Q: What does r2SCAN give for the yttrium nickel silicide YNiSi (Pnma)?
A: The root-mean-square Fermi velocity is 0.38 ×10⁶ m/s, the logarithmic moment ωln of the Eliashberg function is 17 meV, the root-mean-square phonon energy ħω_2 weighted by electron–phonon coupling is 20 meV, the Eliashberg function moment 2∫ω α²F(ω) dω is 190 meV², the energy below which phonons contribute 50% of the EPC constant λ is 16 meV and the energy of the highest-frequency phonon mode is 42 meV.

Q: What does r2SCAN give for copper(II) niobate (P-1) (at T = 300 K)?
A: The lattice thermal conductivity κL is 8.2 W/m-K, the isotopically pure κph is 8.2 W/m-K, the lattice thermal conductivity at a grain size of 100 nm is 5.8 W/m-K, the lattice contribution to the thermal diffusivity is 3.3 mm²/s, the isochoric volumetric heat capacity is 2.51 MJ/(m³ K) and the heat-capacity-weighted relative anharmonic linewidth (% of phonon frequency) is 1.9.

Q: What does PBEsol+SOC give for the Th-Hg compound ThHg2 (P63/mmc)?
A: The unscreened plasma frequency is 2.0 eV, the root-mean-square Fermi velocity is 0.31 ×10⁶ m/s, the DOS at EF summed over both spin channels is 0.41 per eV per atom, the λe-ph is 0.27, the transport electron-phonon coupling constant is 0.30 and the phonon energy at 50% of the integrated transport EPC strength λtr is 8.7 meV.

Task: estimate the r2SCAN+rVV10 result for IrSbSe4 (C2/m) (at T = 600 K).
Answer: median mean free path of heat-carrying phonons 32 nm, median phonon group velocity (heat-carrying modes) 2.4 km/s and median lifetime of heat-carrying phonons 12 ps

Task: estimate the r2SCAN result for the indium tin oxide In4Sn3O12 (P1) (remark: signs depend on the cell's orientation).
Answer: piezoelectric coefficient e31 -0.12 C/m², piezoelectric coefficient e32 0.02 C/m², piezoelectric coefficient e33 -0.28 C/m², piezoelectric coefficient e34 0.14 C/m², piezoelectric coefficient e35 0.21 C/m² and piezoelectric coefficient e36 0.07 C/m²

Task: estimate the r2SCAN+U result for Zn2VO(PO4)2 (I4cm).
Answer: O c-axis RMS displacement at 298 K 0.141 angstrom and u_rms of O perpendicular to c at 298 K 0.121 angstrom

Q: What does HSE06 give for the O 1s core level of M-Nb2O5 (I4/mmm)?
A: The EB referred to the valence-band maximum (VBM) is 527.03 eV.

Q: What does r2SCAN give for the lanthanum cobalt gallium sulfide La3CoGaS7 (P63) (at T = 300 K)?
A: The ω at 50% κph accumulation (100 nm grains) is 38 1/cm and the ω at 90% κph accumulation (100 nm grains) is 104 1/cm.

Task: estimate the HSE06 result for Mn(SO4)F (C2/c).
Answer: ε∞ 3.24, optical index n 1.80, linear birefringence 0.346, sub-bandgap reflectance 0.082 and optical polarizability 8.44 Å³ per formula unit

Q: What does PBEsol+SOC give for the Ba-Mg-Au compound BaMg2Au2 (I4/mmm)?
A: The electron-phonon resistivity at 300 K is 18.0 μΩ-cm.

Task: estimate the r2SCAN result for the calcium silver vanadium oxide CaAg2V4O12 (P4/nbm) (at T = 300 K).
Answer: phononic part of the thermal conductivity for heat flow along the crystallographic a axis 1.6 W/m-K, κL,b 1.6 W/m-K and lattice thermal conductivity along the c axis 1.8 W/m-K

Q: What does r2SCAN give for HfZr2C3 (P-3m1)?
A: The a-axis resistivity at room temperature is 16 μΩ-cm and the c-axis resistivity at room temperature is 16 μΩ-cm.